Computed values

compound; case; functional; computed direct gap E_g,dir [eV]
PtO2; sheet; DFT-PBE; 2.143